First-principles data

VSbO5 (Amm2) / DFT-LDA / minimum optical phonon frequency ω_min at the Γ point (imaginary modes negative): -516.1 1/cm